Simulation summary

| formula | space group | system | method | remark | result |
|---|---|---|---|---|---|
| AlCu₂FeS₄ | I4̄ | - | PET-OMat-S (machine-learned potential) | - | shear modulus (VRH average) 27.30 GPa; VRH-averaged elastic modulus E 72.76 GPa; maximum zone-centre vibrational frequency of the computational cell 409.5 1/cm; energy relative to the composition-weighted average of CuAlS₂ and CuFeS₂ in their I4̄2d forms -3.047 meV per atom; νH 0.333; longitudinal sound velocity vl (polycrystalline) 5.365 km s⁻¹ |
| HfN₄Ti₅V₂ | Pm | - | r²SCAN | - | a 6.879 Å; lattice constant b 3.019 Å; cell length c 7.049 Å; β (conventional cell) 91.55 degrees |
| InNi₆Sn | P6̄m2 | Au_Ni defect (site 2 of 2), substituted fraction x = 1/18 | LDA | - | D(E) averaged from about 0.4 eV below to about 0.4 eV above EF 0.972 states/eV per atom |
| TaW5Mo6 | Immm | (001) surface, 13.4 Å film | HSE06 | - | D(E) averaged from about 0.2 eV below to about 0.2 eV above EF 0.458 states/eV per atom |
| (010) Cd₂Hg₂STe₃ surface | Cm | film thickness 11.2 Å | HISS | - | ionisation energy 5.94 eV |
| (110) La₅PtZn₄ surface | P4/mmm | film thickness 10.5 Å | optB88-vdW | - | vacuum work function 3.08 eV |
| Rb2SrCaAs2 | P-4m2 | neutral Sr vacancy, 24-atom cell | PBEsol | - | total spin moment ms of the cell 1.998 μ_B; largest on-site spin moment 0.135 μ_B |
| (010) ordered Bi₂S₂.₅Se₀.₅ surface | C2/m | film thickness 6.1 Å | HSE12s | - | computed energy band gap 1.18 eV |
| Ge₄Zr₅ | P6₃/mcm | Sc_Zr defect (8-fold site), substituted fraction x = 1/20 | r²SCAN+SOC | - | ΔE_sub 0.29 eV |
| monoclinic lanthanum tantalate | - | Ba_La defect, substituted fraction x = 1/4 | B3LYP | - | computed largest Eg near the Fermi energy 2.716 eV; computed energy separation between the highest filled and lowest empty states 2.395 eV; total spin moment ms of the cell 1 μ_B; largest on-site spin moment 0.544 μ_B |
| Co₃Ni₂Ru₃ | Pmm2 | - | HSE06 | - | D(E) averaged from about 0.4 eV below to about 0.4 eV above EF 0.482 states/eV per atom; spin polarisation in the vicinity of the Fermi level 12.14 %; largest on-site spin moment 2.228 μ_B |
| CdPb₂STe₂ | P3̄m1 | - | r²SCAN | - | a 4.389 Å; cell length c 10.67 Å |
| Au₉Ca₃Sn₂ | C2/m | - | PET-MAD-S 1.6 (machine-learned potential) | doubtful: it relaxed to a cell whose proportions differ from the given one's by over 8% | atomic volume 21.9 Å3/atom |
| N₅Nb₆O | I4/mmm | - | HSE06 | doubtful: it includes the strain energy of another functional's geometry | energy relative to the composition-weighted average of NbO and NbN in their Pm3̄m forms -76.01 meV per atom |
| (010) ordered Mg₀.₅Zn₀.₅Se surface | Pmc2₁ | film thickness 14.2 Å | PBEsol+D3 | - | ionisation energy 5.86 eV |
| (110) CoFeMnTi surface | F4̄3m | film thickness 6.1 Å | r²SCAN | doubtful | average nearest-neighbour interatomic distance 2.478 Å; separation of the film's two opposite outermost atomic planes 4.365 Å; shortest interatomic distance 2.440 Å |
| (100) Al₄Mo surface | I4/m | film thickness 6.5 Å | TM | - | D(E) averaged from about 0.2 eV below to about 0.2 eV above EF 0.575 states/eV per atom |
| (001) Ca₂N₅W₂ surface | C2/m | film thickness 17.1 Å | r²SCAN | - | vacuum work function 2.77 eV |
| cubic BaFeO₃ | Pm3̄m | Ga_Fe defect, substituted fraction x = 1/7 | PBEsol | - | D(E) averaged from about 0.4 eV below to about 0.4 eV above EF 0.219 states/eV per atom; spin polarisation in the vicinity of the Fermi level -14.93 %; total spin moment ms of the cell 21.81 μ_B; largest on-site spin moment 2.761 μ_B |
| F₆PdSn | P3̄1c | Bi_Pd defect, Bi doping level: 16.7% | LDA | doubtful: the average over energy may be far from the value at the Fermi level itself, and can even change the other way | D(E) averaged from about 0.4 eV below to about 0.4 eV above EF 0.513 states/eV per atom |
| In6Ga2P3As5 | P1 | neutral As vacancy (site 2 of 5), 32-atom cell | r²SCAN | doubtful: the moment doesn't fit the electron count, so bands are partly filled on this k-mesh | total spin moment ms of the cell 0.655 μ_B; largest on-site spin moment 0.079 μ_B |
| GaNiY | Pnma | neutral Ni_Y defect, 24 atoms per supercell | LDA | - | D(E) averaged from about 0.4 eV below to about 0.4 eV above EF 0.691 states/eV per atom |
| AlGd | - | (110)-oriented film, film thickness ~8 Å | PBEsol+SOC | - | D(E) averaged from about 0.2 eV below to about 0.2 eV above EF 1.399 states/eV per atom; largest on-site spin moment 6.874 μ_B; maximum magnitude of the site-projected orbital moment 0.107 μ_B |
| Al2PN | Cm | - | PET-MAD-S 1.6 (machine-learned potential) | - | atomic volume 14.7 Å3/atom |
| K2As3 | Fmmm | Rb substituting for K (8-fold site), 1 in 12 | PBEsol | - | ΔE_sub 0.02 eV |
| LaGaOSe2 | Pca21 | - | HSE06 | - | computed largest Eg near the Fermi energy 2.614 eV; computed energy separation between the highest filled and lowest empty states 2.614 eV |
| Al₄GaInP₃Sb₃ | Pm | - | PBEsol | - | electron effective mass 0.35 mₑ |
| (100) Ni₂Si₂Sm surface | I4/mmm | film thickness 7.9 Å | PET-OMat-S (machine-learned potential) | - | surface energy 1.54 J m-2 |
| (112̄0) Ga₂In₃P₂Sb₃ surface | R3m | film thickness 8.6 Å | r²SCAN+D4 | - | EA 3.87 eV |
| CCoPdY₂ | P4/mmm | Zn_Pd defect, substituted fraction x = 1/6 | MACE-MPA-0 (machine-learned potential) | - | ΔE_sub 1.00 eV |
| CrRh₄ | - | (110)-oriented film, film thickness ~13 Å, {210}-oriented with respect to the parent cubic axes, Co in place of the outermost Rh | PBEsol | - | D(E) averaged from about 0.2 eV below to about 0.2 eV above EF 1.421 states/eV per atom; spin polarisation in the vicinity of the Fermi level 3.09 %; largest on-site spin moment 1.737 μ_B |
| PRu₂SiSr | I4mm | Co_Ru defect, substituted fraction x = 1/10 | HSE06 | - | D(E) averaged from about 0.4 eV below to about 0.4 eV above EF 0.300 states/eV per atom |